GGA-PBEsol predicts that GeMg2O6Si (Cc) ((010)-plane biaxial strain: -1.2%) has a longest distance from Mg to its first shell of neighbours of 2.347 Å and a strain normal to the (010) plane of 1.028 %.

GGA-PBEsol gives Mg6S4SnTe3 (Immm) a longest distance from Mg to its first shell of neighbours of 2.969 Å.